First-principles data

Crystal, Case, Theory, Remark, G(reactant complex) − G(separated reactants) at 25 °C [kJ/mol], Free energy of TS1 (Si–O formation with H transfer) relative to the isolated reactants at 25 °C [kJ/mol], "Relative Gibbs energy of intermediate 1 (adduct, 25 °C, separated reactants = 0) [kJ/mol]", "G_rel of intermediate 2 (adduct, 25 °C, reference: reactants at infinite separation) [kJ/mol]", "ΔG_TS3 (relative to separated reactants, Si-O formation, Si-Si cleavage, O-O cleavage, H transfer, T = 25 °C) [kJ/mol]", Gibbs free energy of the product complex relative to the separated reactants at 25 °C [kJ/mol]
the aqueous oxidation of the Si-Si bond of Si(OH)3-SiH(SiH3)2 (a cluster model of silicon) by peracetic acid, "3 further explicit waters, etchant at 1 mol/L, multistep oxidation", LC-ωPBE-D3(BJ)/SMD//B3LYP-D4, this method missed its lab check, 13.2, 68.1, 66.7, 48.1, 84.4, -509.7